Formula & Symmetry & Functional & Result \\
\hline
Y3ScC2S2 & P3m1 & r2SCAN & bulk over shear modulus 1.45; longitudinal sound speed 6.97 km/s; transverse sound speed 4.17 km/s; mean sound speed 4.62 km/s; Debye temperature 522 K; minimum lattice thermal conductivity 1.2 W/(m K) \\
BaH6F8 & P-62c & r2SCAN & mean Bader basin volume (Ba) 23.1 Å³; mean Bader basin volume (H) 0.9 Å³; mean Bader basin volume (F) 16.3 Å³ \\